Simulation summary

Task: estimate the SevenNet-l3i5 (machine-learned potential) result for ordered Sc0.5In0.25Al0.25N (P3m1) (constrained to the Sc2GaAlN4 lattice) (remark: without LO-TO splitting).
Answer: highest Γ-point phonon frequency 805 cm^-1

Task: estimate the RPA@r2SCAN result for ordered Hf0.5Zr0.5Si2C3 (Cm).
Answer: ΔE_mix vs. Imm2 HfSi2C3 and Imm2 ZrSi2C3 0.130 meV/atom

Q: What does DFT-r2SCAN give for marcasite-type RuAs2 (Pnnm) (remark: without LO-TO splitting)?
A: The highest Γ-point phonon frequency is 303 cm^-1.

Q: What does HSE12s give for Co2MnSn (Fm-3m) (remark: doubtful)?
A: The lowest ω_opt(Γ) (< 0 if imaginary) is 155.3 cm^-1.